Computed values

Within r²SCAN+rVV10, tetragonal (P42/nmc) HfO2 with Mg on 3.12% of the cation sites and compensating vacancies on 1.56% of the O sites (clamped to the polar phase's (001) plane at -3% biaxial strain, in its own lowest orientation, one quasi-random Hf31MgO63 cell) (remark: the tetragonal cell is distorted, and is tetragonal only on average) is found to have an average Bader charge of Mg of 1.77 e, an average Bader charge of Hf of 2.72 e and an average Bader charge of O of -1.37 e. Within r²SCAN+rVV10, Mg-substituted polar orthorhombic ZrO₂ with Mg on 3.12% of cation sites and 1.56% of the O sites vacant to compensate it ((111) thin film under -1% biaxial strain, one quasirandom Zr₃₁MgO₆₃ supercell) is found to have an average Bader charge of Mg of 1.77 e, an average Bader charge of Zr of 2.69 e and an average Bader charge of O of -1.35 e.